DFT results

## tetragonal SnCu$_2$MgS$_4$ (P-42m, tetragonal)
r2SCAN results
hole effective mass (harmonic mean over directions): 0.418 mₑ

## triclinic TiAg$_2$BaTeS$_2$Se (P1, triclinic)
PBEsol results
hole effective mass (harmonic mean over directions): 0.652 mₑ

## hexagonal SnCdSeTe (P6$_3$mc, hexagonal)
rev-vdW-DF2 results
hole effective mass (harmonic mean over directions): 0.292 mₑ

## monoclinic Zn$_2$Cu$_4$SiGeS$_8$ (C2, monoclinic)
BEEF-vdW results
hole effective mass (harmonic mean over directions): 0.758 mₑ

## 4H-ZnS, +3.6% shear deformation between [0001] and [1-100]
r2SCAN results
hole effective mass (harmonic mean over directions): 0.472 mₑ
E(ε) − E(0): 2.448 meV/atom
shear stress: 1.095 GPa
experimental value: unstrained ZnS (phase not stated): hole mass = 0.59 m_e

## tetragonal AuCs$_5$O$_2$Te (P4/mmm, tetragonal), uniaxial strain ε = -0.75% along [001]
revTPSS results
remark: doubtful
hole effective mass (harmonic mean over directions): 1.843 mₑ

## monoclinic C$_6$H$_6$BrN (P2$_1$/m, monoclinic), at a pressure of 6 GPa
r2SCAN+D3(BJ) results
remark: doubtful
hole effective mass (harmonic mean over directions): 2.580 mₑ

## orthorhombic C$_6$H$_6$O$_7$ (P2$_1$2$_1$2$_1$, orthorhombic), at a pressure of 1 GPa
rVV10 results
remark: doubtful
hole effective mass (harmonic mean over directions): 8.365 mₑ

## rhombohedral ordered Sr$_{0.5}$Ca$_{0.5}$O (R-3m, rhombohedral)
r2SCAN results
hole effective mass (harmonic mean over directions): 0.881 mₑ

## orthorhombic GaInS$_3$ (Cmc2$_1$, orthorhombic), ε$_{biax}$ = -1.2% in the (010) plane
rev-vdW-DF2 results
hole effective mass (harmonic mean over directions): 0.779 mₑ
E(ε) − E(0): 2.740 meV/atom
⟨σ$_∥$⟩ (tension positive): -1.534 GPa

## monoclinic AgScBaSe$_3$ (P2$_1$/m, monoclinic)
WC results
hole effective mass (harmonic mean over directions): 0.437 mₑ

## monoclinic ZrAl$_2$BaO$_6$ (P2$_1$/c, monoclinic)
r2SCAN results
hole effective mass (harmonic mean over directions): 1.507 mₑ

## monoclinic ZnCu$_2$SiO$_4$ (C2/m, monoclinic)
GAM results
remark: doubtful
hole effective mass (harmonic mean over directions): 2.415 mₑ

## monoclinic Cd$_6$S$_4$SeTe (Cm, monoclinic)
LDA results
remark: doubtful: the gap is so narrow that the bands may be inverted
hole effective mass (harmonic mean over directions): 0.175 mₑ

## B3 BeTe, ε$_{biax}$ = +1.6% in the (111) plane
HLE17 results
hole effective mass (harmonic mean over directions): 0.361 mₑ

## monoclinic CaOF (C2/m, monoclinic)
LDA results
remark: doubtful
hole effective mass (harmonic mean over directions): 7.222 mₑ

## cubic AlN (Fm-3m, cubic), uniaxial strain ε = -0.75% along [001]
MN12-L results
hole effective mass (harmonic mean over directions): 0.677 mₑ

## tetragonal Bi$_3$Mg$_4$Rb (P4/mmm, tetragonal)
LDA results
hole effective mass (harmonic mean over directions): 0.114 mₑ

## rhombohedral AlGa$_4$PN$_6$ (R3, rhombohedral), at the lattice parameters of Ga$_4$AlBN$_6$
r2SCAN+rVV10 results
remark: doubtful
hole effective mass (harmonic mean over directions): 4.460 mₑ

## monoclinic C$_2$H$_6$Hg (P2$_1$/c, monoclinic), +1.12% shear deformation between [001] and [010]
r2SCAN+D3(BJ)-ATM results
remark: doubtful
hole effective mass (harmonic mean over directions): 1.700 mₑ

## monoclinic C$_2$N$_4$O$_4$Se$_3$ (C2/c, monoclinic)
r2SCAN+D4 results
remark: doubtful
hole effective mass (harmonic mean over directions): 3.621 mₑ

## trigonal Zn$_2$KCsP$_2$ (P-3m1, trigonal)
PBEsol+D3 results
hole effective mass (harmonic mean over directions): 0.197 mₑ

## triclinic IBr$_3$ (P-1, triclinic), at a pressure of 4 GPa
rev-vdW-DF2 results
hole effective mass (harmonic mean over directions): 1.407 mₑ

## rhombohedral Al$_2$In$_3$P$_4$Sb (R3m, rhombohedral)
r2SCAN+D3(BJ) results
hole effective mass (harmonic mean over directions): 0.267 mₑ

## double perovskite NbScBa$_2$O$_6$ (Fm-3m, cubic)
HSE06 results
remark: doubtful
hole effective mass (harmonic mean over directions): 1.323 mₑ

## monoclinic Zn$_2$CdMg$_3$S$_6$ (Cm, monoclinic)
r2SCAN results
hole effective mass (harmonic mean over directions): 0.719 mₑ

## monoclinic Ga$_2$In$_2$SSe$_3$ (Pm, monoclinic), ε$_{biax}$ = -1.2% in the (001) plane
rev-vdW-DF2 results
hole effective mass (harmonic mean over directions): 0.216 mₑ
E(ε) − E(0): 2.272 meV/atom
⟨σ$_∥$⟩ (tension positive): -1.097 GPa

## triclinic C$_{20}$H$_{13}$Br$_2$P (P-1, triclinic)
optB86b-vdW results
remark: doubtful
hole effective mass (harmonic mean over directions): 6.108 mₑ

## monoclinic Al$_7$P$_2$Bi$_3$Sb$_2$ (Cm, monoclinic)
OFR2 results
hole effective mass (harmonic mean over directions): 0.251 mₑ

## tetragonal TiZr$_3$Sr$_4$O$_{12}$ (P4/mmm, tetragonal), at a pressure of 2 GPa
PBEsol results
remark: doubtful
hole effective mass (harmonic mean over directions): 1.392 mₑ

## Mg₂NaAlTe₄ (I-42m)
PBEsol results
hole effective mass (harmonic mean over directions): 0.434 mₑ
Hill shear modulus: 8.70 GPa
isotropic Young's modulus in the Voigt–Reuss–Hill (VRH) scheme: 23.87 GPa
elastic constant C$_{11}$: 47.00 GPa
elastic constant C$_{12}$: 27.62 GPa

## α-NbO2 (I41/a)
PBEsol results
hole effective mass (harmonic mean over directions): 2.050 mₑ